the reaction CO2* → CO* + O* on Si-terminated TaSi2(10-12)
functional: optB88-vdW//rev-vdW-DF2
remark: the same calculation in rev-vdW-DF2 missed its lab check
transition-state energy referenced to the vapour-phase reactant: -0.28 eV

AlN (aluminium nitride), complex formed by interstitial H and Li incorporated on the Al sublattice (H_i–Li_Al), ground-state configuration in each charge state
functional: DD-r2SCAN
remark: the spin is unsure; not checked against measurements
E(+/0) - E_VBM: 1.04 eV
pressure coefficient of ε(+1/0) − E_V: -5 meV/GPa
pressure coefficient of the depth of the (+1/0) charge transition level below the conduction band edge: 49 meV/GPa